We ran r2SCAN+rVV10 with HSE06 band edges on F-43m GaSb(111)A on top of P63/mmc WSe2(0001) and found that its valence band offset ΔEv (positive if lower in WSe2) is 1.06 eV and its conduction band offset ΔEc (positive if lower in WSe2) is 0.26 eV. We ran r2SCAN+rVV10 on Co(0001) on LaAlO3(10−14) (rhombohedral perovskite structure) and found that its metal–substrate distance is 1.63 angstrom. We ran r2SCAN+rVV10 on Fm-3m HfO2(110) (distorted by relaxation)/Im-3m Fe(110) (remark: an idealized interface; this method failed its lab check) and found that its inverse interface capacitance with both electronic and lattice screening is -0.1 m²/F and its EOT increase with ions allowed to relax is 0.0 angstrom. We ran r2SCAN+rVV10 on P-3m1 HfS2(0001) on R-3c Al2O3(0001) and found that its work of interfacial separation is 0.44 J m-2, its d_min (film–substrate) is 2.63 angstrom and its dipole-induced potential shift at the interface is -0.29 eV. When Fe2P-type Pd2Si(11−21) with a Sc(0001) overlayer is calculated with r2SCAN+rVV10 (remark: this method failed its lab check), the work of separation (WoS) is 3.76 J m-2, the work of adhesion (limited to the metal's work of cohesion) is 3.00 J m-2 and the equilibrium contact angle is 0 °. We ran DFT-r2SCAN on a film of Ti5Sn3 on AlGaSb2(110) and found that its interfacial energy γ is 0.52 J m-2. We ran r2SCAN+rVV10 on P-3m1 Ag2BaS2(0001)/P42/mnm GeO2(100) and found that its work of interfacial separation is 0.42 J m-2, its d_min (film–substrate) is 2.52 angstrom and its dipole-induced potential shift at the interface is -0.74 eV. We ran r2SCAN+rVV10 on I4/mmm WSi2(001) on Fm-3m Cs2PtCl6(100) and found that its d_min (film–substrate) is 2.15 angstrom and its dipole-induced potential shift at the interface is 0.12 eV. When interfacial silicon impurity on germanium lattice sites, NiGe(101) on Ge(111) (incorporated dose: 1.79x10^14 at/cm2) is calculated with DFT-HSE06 (remark: an idealized interface; the same calculation in r2SCAN failed its lab check), the E(Ge site, interior of Ge) − E(main interface site) is 0.25 eV, the energy difference ΔE (substitutional site in the 3rd Ge atomic plane minus main interfacial site) is 0.22 eV, the E(Ge site, 2nd NiGe atomic layer) − E(main interface site) is 0.00 eV, the relative energy ΔE at the substitutional Ge site in the third atomic layer of NiGe (main interface site taken as zero) is 0.01 eV and the energy at the Ge site in bulk NiGe relative to the main interface site is -0.07 eV. When amorphous Ca0.9Sc0.1O1.05 on a Si substrate is calculated with dielectric-dependent PBE0 (remark: a learned potential made the glass; this method failed its lab check), the computed gate dielectric bandgap is 4.972 eV. We ran r2SCAN+rVV10 with HSE06 band edges on R-3c AlF3(0001) on top of P212121 BaSiO3(001) and found that its valence band offset ΔEv (positive if lower in BaSiO3) is -4.61 eV and its conduction band offset ΔEc (positive if lower in BaSiO3) is -0.32 eV. We ran a dielectric-dependent hybrid + SOC on β-AlIn0.25Ga0.75O3/β-Al0.5Ga1.5O3 on β-Al0.5Ga1.5O3(−201) and found that its conduction band offset ΔEc (positive if lower in β-AlIn0.25Ga0.75O3) is -0.277 eV, its computed bandgap of β-AlIn0.25Ga0.75O3 is 5.802 eV and its computed bandgap of β-Al0.5Ga1.5O3 is 5.554 eV. We ran r2SCAN with HSE06 band edges on a film of ZrRu2 on CdS(0001) (remark: this method failed its lab check) and found that its electron barrier height is -0.35 eV and its hole barrier height is 2.51 eV. When the interface of In0.1875Al0.625Ga0.1875N with GaN on a (0001) GaN substrate is calculated with HSE06 + SOC (remark: this method failed a lab check: barrier for holes), the valence band offset ΔEv (positive if lower in GaN) is -0.267 eV. We ran r2SCAN with HSE06 band edges on amorphous HfSiO4 covered by largely disordered Y, with 7 O/nm² at the interface (remark: a learned potential made the glass; doubtful) and found that its hole barrier height is 4.995 eV. We ran r2SCAN+rVV10 on P213 CoSi(110)/P6/mmm MgB2(10-11) and found that its work of interfacial separation is 2.50 J m-2, its d_min (film–substrate) is 1.97 angstrom and its contact potential difference V_CPD is 1.49 eV. When pseudobrookite-type Ta3N5(110) with an Ir(001) overlayer is calculated with r2SCAN+rVV10 with HSE06 band edges, the electron barrier height is 0.91 eV. When P42/mmc PtS(101) on top of P21 HfZrO4(001) [ferroelectric hafnia (100)] is calculated with r2SCAN+rVV10 with HSE06 band edges, the valence band offset ΔEv (positive if lower in HfZrO4) is 3.15 eV and the conduction band offset ΔEc (positive if lower in HfZrO4) is -1.00 eV. We ran r2SCAN+rVV10 on I41/amd TbPO4(100) on I-42d AgGaTe2(101) and found that its work of interfacial separation is 0.40 J m-2, its d_min (film–substrate) is 1.98 angstrom and its dipole-induced potential shift at the interface is -0.14 eV. When Cmcm NbB(001) on P63/mmc SrCuAs(10-10) is calculated with r2SCAN+rVV10 (remark: this method failed a lab check: work of separation), the work of interfacial separation is 2.12 J m-2. We ran r2SCAN+rVV10 on P63/mmc AuSn(10-11) on I4/m Ti4O5(001) and found that its work of interfacial separation is 1.42 J m-2, its d_min (film–substrate) is 2.62 angstrom and its contact potential difference V_CPD is 2.34 eV. When Pnnm CaCl2(100)/R-3m CuAlO2(01-12) is calculated with r2SCAN+rVV10, the work of interfacial separation is 0.48 J m-2, the d_min (film–substrate) is 2.32 angstrom and the dipole-induced potential shift at the interface is 1.09 eV. We ran r2SCAN+rVV10 on Pm-3n W(100)/P63mc ZnO(10-10) (remark: this method failed a lab check: work of separation) and found that its work of interfacial separation is 2.90 J m-2. When a film of YSb on ZnSe(001) is calculated with r2SCAN with HSE06 band edges (remark: this method failed a lab check: a barrier's change between two contacts on one III–V crystal; this method failed a lab check: a barrier's change between two nitrides or other such compounds on Si or Ge), the electron barrier height is -0.11 eV and the hole barrier height is 2.40 eV.